[r²SCAN] SiC (space group P63/mmc), +2% uniaxial strain along [11-20]: computed band gap = 0.0 eV [observed: unstrained SiC (4H, P63mc): band gap 3.23 eV (indirect)]
[PBEsol] Ti3P2S3 (space group P-62m, no. 189): energy of formation = -1.0 eV per atom